| Compound | Space group | Theory | Remark | Mixing enthalpy with respect to Imm2 Pb₃Sn₂Se₂Te₃ and Imm2 Pb₃Sn₂S₂Te₃ [meV/atom] |
|---|---|---|---|---|
| Pb₃Sn₂SeSTe₃ | C2 | MACE-MPA-0 (machine-learned potential) | doubtful: the cell and its end members may not have kept one structure | -0.354 |